Simulation summary

Within r2SCAN, Reuss's bound at 300 K, Pt2AlTaO8 (Imm2) is found to have a r2SCAN-calculated K_Reuss at 300 K of 237.7 GPa.